{"compound": "zinc-blende boron nitride", "system": "titanium substituting for boron, charge 0, spin 1/2, about D2d symmetry, nucleus: B with 4 N at 1.53 to 1.58 Å, 2.61 Å from the atom with the most spin, mean of 4 alike", "method": "HSE06", "remark": "in a test radical the isotropic part was over 25% off the all-electron value", "¹¹B isotropic HFCC [MHz]": -0.58, "A_dip(¹¹B) (A∥ = A_iso + 2A_dip) [MHz]": 1.27}
{"compound": "HfF4 (100) surface", "system": "ligand transfer F* + HCOOH → HCOO* + HF, which hands HCOO to a top Hf atom (originally bonded to 6 F), A = 1.52 nm² per surface cell", "method": "HSE06-D3(BJ)//r2SCAN+rVV10", "remark": "r2SCAN+rVV10 missed its lab check on barriers", "activation energy E_a, referenced to the adsorbed state [eV]": 1.31, "E_TS − E_separated reactants [eV]": -0.26, "transition-state energy relative to the adsorbed products [eV]": 0.64}
{"compound": "protonolysis reaction BBr3(g) + CH3CH(CH3)OH(g) → BBr2OCH(CH3)2(g) + HBr(g)", "method": "transition-state theory with Eckart tunneling on ωB97M-V//ωB97X-D3(BJ)", "remark": "this method missed its lab check on rates", "log10 of the high-pressure-limit rate constant (cm³ molecule⁻¹ s⁻¹) at 100 °C": -15.4, "log10 of the high-pressure-limit rate constant (cm³ molecule⁻¹ s⁻¹) at 200 °C": -15.3, "log10 of the high-pressure-limit rate constant (cm³ molecule⁻¹ s⁻¹) at 300 °C": -15.3, "log10 of the high-pressure-limit rate constant (cm³ molecule⁻¹ s⁻¹) at 400 °C": -15.3}
{"compound": "V2N", "space_group": "P-31m", "system": "Mn on N's site, the lowest of the inequivalent sites", "method": "r2SCAN", "net Bader charge of manganese [e]": -1.08, "Mn site moment, m(Mn) [Bohr magnetons]": 0, "trace of the relaxation volume tensor [Å3]": 9.1, "minimum Mn-V distance [Å]": 2.05}
{"compound": "MgCl2 (10-14) surface", "system": "ligand transfer Cl* + Zn(C2H5)2 → C2H5* + ZnCl(C2H5), which hands C2H5 to a top Mg atom (originally bonded to 5 Cl), A = 1.56 nm² per surface cell", "method": "RPBE//r2SCAN+rVV10", "remark": "r2SCAN+rVV10 missed its lab check on barriers; a lower path may exist; the saddle may be that of another motion", "activation energy E_a, referenced to the adsorbed state [eV]": 1.34, "E_TS − E_separated reactants [eV]": 1.77, "transition-state energy relative to the adsorbed products [eV]": 0.09}
{"compound": "c-indium sesquioxide", "system": "molybdenum–vacancy defect pair (Mo_{In}–Va_{In}), minimum-energy configuration at every charge state", "method": "r2SCAN", "remark": "not checked against measurements", "relaxation volume ΔV_rel of the 0 charge state [Å3]": -0.8, "minimum dE_f/dε over defect orientations for biaxial tensile strain in the (001) plane, charge state 0 [meV/%]": -33, "maximum dE_f/dε over defect orientations for biaxial tensile strain in the (001) plane, charge state 0 [meV/%]": 31, "strain derivative of the defect formation energy for uniaxial stress along [110] (tensile strain positive), charge state 0, minimum over defect orientations [meV/%]": -21, "strain derivative of the defect formation energy for uniaxial stress along [110] (tensile strain positive), charge state 0, maximum over defect orientations [meV/%]": 32}
{"compound": "CHCC adsorbed on Al/Cu-terminated η2-CuAl(001) (axes b < c < a)", "method": "rev-vdW-DF2", "net adsorbate charge (Bader partitioning of the electron density) [e]": -2.04, "change in work function due to adsorption of one adsorbate per 1.23 nm² [eV]": 0.25, "top harmonic vibrational frequency of the adsorbed species [1/cm]": 3049}
{"compound": "silanol-terminated SiO2 (α-cristobalite, (101) face) with 4.9 single ≡Si–OH sites per nm²", "system": "surface O atom (bonded to H and Si, and to W of the adsorbate; donating an H bond to O; 0.1 Å below the adsorbate-free surface's top heavy atom) beside the adsorbed product of the step O-WCl4* + AlHMe2 → O-WHCl3* + AlMe2Cl (earlier: WCl5 binds at O-H and loses Cl as HCl), θ = 0.61 nm⁻²", "method": "r2SCAN ΔSCF on r2SCAN+rVV10 geometries", "remark": "its lab check passed, but had no case like this; the product may have lower forms", "O 1s core-level binding energy (CLBE, from the surface's pre-adsorption vacuum level, aligned to one measured peak) [eV]": 538.79, "oxygen 1s core-electron binding energy shift (ΔCEBE) from the same level in the substrate [eV]": 0.81, "initial-state term of ΔE_B(O 1s) relative to the substrate line [eV]": 0.75, "final-state contribution to the O 1s core-level shift relative to the substrate peak [eV]": 0.06}
{"compound": "the reaction Ni(dmap)* → Ni(CH3N(CH3)CH2C(CH3)O)* + H* on Al-terminated Ni2Al3(10-11)", "system": "dmap: 1-dimethylamino-2-propoxide", "method": "rev-vdW-DF2", "d(C–H) at the transition state for the bond being cleaved [Å]": 2.18, "TS imaginary mode frequency with a frozen slab (absolute value) [1/cm]": 205, "net adsorbate charge at the transition state from Bader analysis [e]": -3.01, "E_ZPE(TS) − E_ZPE(IS) [eV]": -0.23}
{"compound": "monoclinic hafnium dioxide", "space_group": "No. 14", "system": "sulfur–tungsten defect pair (S_{O}–W_{Hf}), charge 0, spin 1, on the O site with 3 Hf at a mean 2.08 Å, about C1 symmetry, nucleus: W with 6 O at 2.07 to 2.18 Å and 1 S at 2.28 Å, part of the defect and with the most spin", "method": "PBEsol on HSE06 geometries", "remark": "transition-metal guests' couplings missed their lab check; much of the isotropic part may be the PAW potential's error; the PAW potential made test molecules' isotropic parts too large; the orbital term is left out, and may be large; the isotropic part lacks core polarization", "¹⁸³W isotropic hyperfine coupling constant [MHz]": -101}
{"compound": "amorphous In-Ga oxide (In:Ga = 3:1)", "system": "In atom (bonded to 4 O; 3.63 Å from the defect) at an O vacancy holding one H (charge +1; as H on metal; the missing O was bonded to 3 In and 1 Ga; nearest metals In at 2.1 Å, In at 2.1 Å, Ga at 2.4 Å, In at 2.6 Å and In at 3.6 Å)", "method": "r2SCAN", "remark": "not checked against measurements; a learned potential made the glass; without the cell's charged background, about 0.2 eV higher per unit of positive charge; with the core hole its sign may differ", "In 1s binding energy shift in the initial-state approximation, relative to the In mean in the pristine film [eV]": 0.21, "defect-induced initial-state shift in the In 1s binding energy of the same atom [eV]": -0.05}
{"compound": "Ge(100)-(2×1) with one SH and one H on each dimer, all SH on the same side of the dimer row", "system": "etch step (*Ge)2(*GeH)Ge(SH) + HF(g) + H2O(g) → (*Ge)(*GeH)GeF(SH) + *GeH + H2O(g) (HF breaking the Ge-Ge back bond, with H2O as the proton's relay), site Ge starting with bonds to S at 2.26 Å and to Ge at 2.45, 2.46, 2.50 Å, 1.28 nm² cell", "method": "transition-state theory on RPBE//r2SCAN+rVV10", "remark": "r2SCAN+rVV10 missed its lab check on barriers", "log10 of the first-order rate constant in s⁻¹ for reaction of the adsorbed reactant at 25 °C": -22.9, "log10 of the first-order rate constant in s⁻¹ for reaction of the adsorbed reactant at 250 °C": -8.3, "log10 of the first-order rate constant in s⁻¹ for reaction of the adsorbed reactant at 600 °C": -0.5}
{"compound": "wurtzite gallium(III) nitride", "system": "niobium substituting for gallium, charge +1, spin 1/2, about C1 symmetry, nucleus: Ga with 4 N at 1.94 to 1.97 Å, 3.29 Å from the atom with the most spin", "method": "HSE06", "remark": "the isotropic part lacks core polarization", "⁶⁹Ga isotropic hyperfine coupling [MHz]": 79.7, "⁶⁹Ga anisotropic hyperfine parameter b (A∥ = a + 2b) [MHz]": 4.32}
{"compound": "amorphous InZnO_x (In/Zn = 5/1)", "system": "O atom (bonded to 3 In and 1 Zn at 1.98 to 2.23 Å), melt-quench model no. 4, without defects", "method": "HSE06 on r2SCAN geometries", "remark": "such values missed their lab check; a learned potential made the glass", "C_Q (e²qQ/h) of ¹⁷O [MHz]": -2.31}
{"compound": "bare (0001)-oriented cobalt surface", "system": "C atom (bonded to 3 H and C; 3.8 Å above the adsorbate-free surface's top heavy atom) of intact adsorbed AlEt3, θ = 1.19 nm⁻²", "method": "r2SCAN ΔSCF on r2SCAN+rVV10 geometries", "remark": "not checked against measurements; partly dissociated, with a bond stretched by over 18%; at best metastable, as a reacted form is lower; the hole is probably overscreened in this small cell", "core-level C 1s binding-energy shift (relative to C bonded to 3 H and C in gaseous AlEt3, after adding the adsorbate-free surface's work function) [eV]": -0.91, "final-state (screening) part of the C 1s shift (relative to C bonded to 3 H and C in gaseous AlEt3, after adding the adsorbate-free surface's work function) [eV]": -1.76}
{"compound": "reaction Ni(iPr-dad)2* → Ni(iPr-dad)* + iPr-dad* on Al/Ni-terminated NiAl(110) precovered with 21.9 Ni per nm²", "system": "1.64 nm² cell, iPr-dad: 1,4-diisopropyl-1,4-diazabutadiene", "method": "r2SCAN+rVV10//rev-vdW-DF2", "remark": "the same calculation in rev-vdW-DF2 missed its lab check on clean surfaces' barriers; the barrier may be far too high, as the path may not begin at the reactant's lowest pose; may include the slab's own magnetism; the program warned about an electronic state; DFT didn't follow the whole path; it binds differently on the clean surface; the clean surface's value is doubtful", "change in transition-state energy from the clean surface, with both energies relative to the gas [eV]": -1.48}
{"compound": "amorphous InGaO_x (In/Ga = 1/2)", "system": "In atom (bonded to 6 O at 2.14 to 2.36 Å), melt-quench model no. 4, without defects", "method": "r2SCAN", "remark": "such values missed their lab check, which had only other elements; a learned potential made the glass; the sign means little, as η is near 1", "¹¹⁵In C_Q [MHz]": 97, "asymmetry parameter η of the electric field gradient tensor": 0.96}
{"compound": "H atom in an interstitial position near the boundary between orthorhombic HfO2(100) and amorphous SiO2", "system": "on the a-SiO2 side, 0.7 Å from interface 1, bonds: 1 O at charge +1, 1 Si at charge -1", "method": "HSE06", "remark": "one site in one model; one charge is only metastable; this method missed its lab check", "defect charge transition energy (+1/0) above the valence band edge of orthorhombic HfO2 [eV]": 7.24, "(+1/0) defect level below E_C of o-HfO2 [eV]": -1.21, "trap energy E_T − E_V for the +1/0 transition, with respect to the a-SiO2 valence band [eV]": 7.79, "(+1/0) charge transition level below the CBM of amorphous SiO2 [eV]": -0.32}
{"compound": "wurtzite-structure Zn0.67Mg0.33O with 4.17% of its cation sites occupied by Be", "system": "relaxed lattice parameters and positions (zero stress), one Zn30Mg16Be2O48 SQS, no configurational averaging", "method": "r2SCAN+rVV10", "remark": "the same calculation in HSE06 missed its lab check", "calculated band-gap energy (counting any defect levels) [eV]": 2.13}
{"compound": "[GeCl(OH)2]⁻ in aqueous solution", "system": "trigonal pyramidal, spin multiplicity 1", "method": "ωB97M-V/SMD//B3LYP-D4 with 12 explicit outer waters", "total charge on the outer waters from IAO population analysis [e]": -0.30}
{"compound": "molybdenum", "space_group": "No. 229", "system": "pair of substitutional Al and P atoms on the Mo sublattice, 108-site supercell, 5.22 Å apart on lattice sites 5.23 Å apart, no shared host neighbours", "method": "r2SCAN", "remark": "this method missed its lab check on indium's pairs in Cu and Ag; may not be converged with the k-mesh", "E_b (positive if bound) [eV]": 0.027}
{"compound": "reaction Zr(CH3C(CH2)CH3)CpCl2* → ZrCpCl2* + CH3C(CH2)CH3* on Al-terminated D023-ZrAl3(110)", "method": "rev-vdW-DF2", "remark": "this method missed its lab check; a bond is so stretched that an adsorbate may be little more than its pieces", "intrinsic activation energy of the surface step, from the adsorbed reactant [eV]": 0.28}
{"compound": "amorphous InGaZnO_x (In/Ga/Zn molar ratio 4/1/1)", "system": "Ga atom (bonded to 5 O; 3.02 Å from the defect) at an O vacancy with one H 4.1 Å away (charge -1; as H on metal; the missing O was bonded to 3 In and 1 Ga; the metals nearest to the vacant site are In at 1.6 Å, In at 1.7 Å, In at 2.5 Å, In at 3.3 Å and In at 3.4 Å)", "method": "HSE06 on r2SCAN geometries", "remark": "such values missed their lab check; a learned potential made the glass; it may ionize in a larger cell; metals trap two of the electrons, and in HSE06 such forms are almost never as stable as charge +1; the sign means little, as η is near 1", "C_Q(⁷¹Ga) [MHz]": 6.0}
{"compound": "(001)-oriented polar orthorhombic HfO2 (space group Pca2_1) between short-circuited (110)-oriented molybdenum electrodes", "system": "8 cation planes thick, bcc Mo strained to fit the film, abrupt single-domain model, polarization counted from cubic fluorite, with 1 O added for each outermost cation at its top interface, polarized away from the top interface", "method": "r2SCAN+rVV10", "remark": "not checked against measurements", "change in electron barrier height at the top interface relative to the stoichiometric interface [eV]": 0.39}
{"compound": "wurtzite BeO", "space_group": "P63mc", "system": "Ir on Be's site", "method": "DD-RSH-CAM", "d_NN(Ir–O) at q = +3 [Å]": 1.80, "displacement of Ir from the lattice site in charge state +3 [Å]": 0.28, "d_NN(Ir–O) at q = +2 [Å]": 1.87, "displacement of Ir from the lattice site in charge state +2 [Å]": 0.28, "d_NN(Ir–O) at q = +1 [Å]": 1.96, "displacement of Ir from the lattice site in charge state +1 [Å]": 0.23}
{"compound": "elementary step WOF4* → WF4* + O* on the Si termination of tetragonal WSi2(112) at 18.5 nm⁻² W precoverage", "system": "lateral cell area: 1.24 nm²", "method": "optB88-vdW//rev-vdW-DF2", "remark": "the same calculation in rev-vdW-DF2 missed its lab check on clean surfaces' barriers; the barrier may be too high, as the path starts above the reactants' lowest state; the surface itself rearranges; the layer is metastable; it binds differently on the clean surface; the clean surface's value is doubtful; further bonds break past the saddle", "change in transition-state energy from the clean surface, with both energies relative to the gas [eV]": -5.28}
{"compound": "bare (100)-oriented copper surface", "system": "ordered monolayer of the alkyne C12H5F17 (R-C≡CH → RCC* + ½ H2, R = 1H,1H,2H,2H-perfluorodecyl), 3.16 molecules/nm², 1 per cell", "method": "optB88-vdW on rev-vdW-DF2 geometries", "remark": "this kind of calculation missed its lab check; such changes were mostly too negative; noisy by about 0.05 eV", "work function change upon coating [eV]": 0.08}
{"compound": "periclase (magnesia)", "system": "osmium substituting for magnesium, total spin moment of 0 μB in the 0 charge state and 1 μB in the -1 charge state", "method": "HISS", "remark": "this method missed its lab check", "charge-state transition level (0/−1) referenced to the VBM [eV]": 7.29, "charge-state transition level (0/−1) under the CBM [eV]": 0.52}
{"compound": "polar orthorhombic (Pca21) ZrO2 with La on 6.25% of the cation sites and Cl on 3.12% of the anion sites", "system": "stress-free, one Zr30La2O62Cl2 SQS, homogeneous ferroelectric reversal, oxygen shifting across the cation planes via the Pbcm phase", "method": "HSE06 on r2SCAN+rVV10 geometries", "calculated band-gap energy (at the transition state) [eV]": 5.16}
{"compound": "the reaction SiH3Cl* → SiH3* + Cl* on Si-terminated PtSi(011) (axes b < a < c) precovered with 15.8 Si per nm²", "system": "1.58 nm² cell", "method": "rev-vdW-DF2", "remark": "this method missed its lab check on clean surfaces' barriers; the search may have missed a lower arrangement of the layer", "intrinsic activation energy of the surface step, from the adsorbed reactant [eV]": 0.46, "transition-state energy referenced to the vapour-phase reactant [eV]": 0.08}
{"compound": "molybdenite (molybdenum(IV) sulfide)", "space_group": "No. 194", "system": "carbon–chlorine defect pair (C_{S}–Cl_{S}), 2H polytype, at the measured lattice, charge -1, atom: Mo with 1 C at 1.99 Å, 4 S at 2.40 to 2.42 Å and 1 Cl at 2.56 Å, 2.0 Å from the defect", "method": "r2SCAN ΔSCF", "remark": "such values missed their lab check, which had only other elements", "E_B(Mo 3d) − E_B(Mo 3d, perfect crystal) [eV]": -0.49, "initial-state contribution to the Mo 3d core-level shift relative to the perfect crystal [eV]": -0.47, "final-state relaxation contribution to the Mo 3d BE shift from the perfect-lattice value [eV]": -0.02}
{"compound": "cubic yttrium(III) oxide", "system": "copper substituting for yttrium, on Y bonded to 6 O at 2.28 Å on average, magnetization 1 μB per cell at charge +1 and 2 μB per cell at charge 0, not the lowest-energy form at charge +1", "method": "r2SCAN", "remark": "may be a broken-symmetry spin state; such energies were too low in their lab check", "vertical PL energy, conduction band electron captured by the defect at q = +1 [eV]": 3.56}